First-principles data

K2NiF4-type Sr$_{2}$RuO$_{4}$(001) slab, 12.7 Å film; vdW-DF-cx; E$_{vac}$ − E$_{F}$: 2.21 eV
tetragonal Na$_{4}$UO$_{5}$ (space group I4/m), vanadium on the U site, 1 in 4; DFT (PBEsol); total spin moment per cell: 1 μ_B; highest spin magnetic moment among all atomic sites: 0.226 μ_B
Y2CF2 (space group P-3m1), (11-20) surface, 7.3 Å film; r2SCAN meta-GGA; ionization potential: 3.04 eV
monoclinic CoPtGe$_{2}$ (space group P2$_{1}$/m), Fe on the Co site, 1 in 8; DFT (PBEsol); substitution energy: 0.39 eV
monoclinic BaCu$_{6}$SeTe$_{6}$ (space group P2); r2SCAN meta-GGA; cell length a: 6.943 Å; unit-cell edge length b: 6.971 Å; c-axis lattice parameter: 7.046 Å; cell angle beta (conventional cell): 91.25 degrees
orthorhombic Pt$_{6}$Cu$_{5}$Sb (space group Immm); PET-OMat-S (machine-learned potential); B$_{0}$: 182 GPa
monoclinic IrNi$_{5}$(010) slab (space group Cm), 7.6 Å film; vdW-DF; calculated energy band gap: 0.00 eV
MoSi2 (space group Pnma), (001) surface, 4.2 Å film; HISS (remark: doubtful: it includes the strain energy of another functional's geometry); specific surface energy: 2.93 J/m²